First-principles data

[r2SCAN+D3(BJ)] H₄MnSOCl₂ (space group C2): theoretical density = 2.242 g/cm³, average distance from each atom to its closest neighbor = 1.523 Å, lattice parameter a = 7.006 Å, lattice parameter b = 10.41 Å, lattice parameter c = 3.624 Å, lattice angle β of the conventional cell = 94.51 °
[DFT-r2SCAN] BiSbOS₂ (space group Cm): theoretical density = 5.853 g/cm³, average distance from each atom to its closest neighbor = 2.343 Å, lattice parameter a = 11.15 Å, lattice parameter b = 4.101 Å, lattice parameter c = 10.41 Å, lattice angle β of the conventional cell = 101.6 °
[DFT-r2SCAN] SrNi₃O₄ (space group Pm3̄n): theoretical density = 6.408 g/cm³, average distance from each atom to its closest neighbor = 2.013 Å, lattice parameter a = 5.538 Å, mean interatomic distance between strontium and its 8 nearest neighbouring atoms = 2.398 Å
[DFT-PBEsol] RhNi₃Ag₂ (space group P1): theoretical density = 10.46 g/cm³
[DFT-r2SCAN] SrCuAuSn₂ (space group P1): theoretical density = 8.103 g/cm³, average distance from each atom to its closest neighbor = 2.792 Å, mean interatomic distance between copper and its 6 nearest neighbouring atoms = 2.722 Å, mean interatomic distance between gold and its 6 nearest neighbouring atoms = 2.734 Å
[DFT-PBEsol] CoCuCr₂O₈ (space group C2/m): theoretical density = 4.396 g/cm³, average distance from each atom to its closest neighbor = 1.698 Å, lattice parameter a = 8.023 Å, lattice parameter b = 5.376 Å, lattice parameter c = 6.217 Å, lattice angle β of the conventional cell = 92.80 °
[DFT-HSE06] ZrO2 (space group C2/m): theoretical density = 4.624 g/cm³, average distance from each atom to its closest neighbor = 2.002 Å, lattice parameter a = 13.24 Å, lattice parameter b = 3.978 Å, lattice parameter c = 7.034 Å, lattice angle β of the conventional cell = 107.1 ° [experiment: ZrO2 (phase not stated): density = 6.1 g/cm³ (structural zirconia ceramic)]
[DFT-PBEsol] Au₂HgSiSTe₂Se (space group Cm): theoretical density = 7.822 g/cm³, average distance from each atom to its closest neighbor = 2.395 Å, lattice parameter a = 8.888 Å, lattice parameter b = 8.502 Å, lattice parameter c = 7.069 Å, lattice angle β of the conventional cell = 128.2 °
[DFT-r2SCAN] Ba₅TaNb₃O₁₅ (space group P3m1): theoretical density = 6.660 g/cm³, average distance from each atom to its closest neighbor = 2.096 Å, lattice parameter a = 5.811 Å, lattice parameter c = 11.82 Å, mean interatomic distance between tantalum and its 3 nearest neighbouring atoms = 1.950 Å, mean interatomic distance between niobium and its 3 nearest neighbouring atoms = 1.875 Å
[DFT-HSE06] RaCaScSbO₆ (space group F4̄3m): theoretical density = 6.477 g/cm³, average distance from each atom to its closest neighbor = 2.174 Å, lattice parameter a = 8.155 Å, mean interatomic distance between radium and its 12 nearest neighbouring atoms = 2.884 Å, mean interatomic distance between calcium and its 12 nearest neighbouring atoms = 2.884 Å
[DFT-PBEsol] V₂MnSn₂Si₄ (space group C2): theoretical density = 6.470 g/cm³, average distance from each atom to its closest neighbor = 2.520 Å, lattice parameter a = 4.672 Å, lattice parameter b = 8.370 Å, lattice parameter c = 6.649 Å, lattice angle β of the conventional cell = 90.37 °
[DFT-r2SCAN] Ge₅SnSiC (space group Cm): theoretical density = 5.265 g/cm³, average distance from each atom to its closest neighbor = 2.221 Å, mean nearest-neighbour distance of Si = 1.998 Å, mean nearest-neighbour distance of Sn = 2.270 Å